First-principles data

| Compound | System | Functional | Remark | Energy relative to Ab Ba stacking [meV per unit cell] | Interlayer spacing between the facing atomic planes [Å] |
|---|---|---|---|---|---|
| an antiparallel bilayer of BN in Ab Ac stacking | sites lettered from the bottom, anions in capitals | optB86b-vdW | not checked against measurements; sensitive to the choice of valence shells | 24.18 | 3.515 |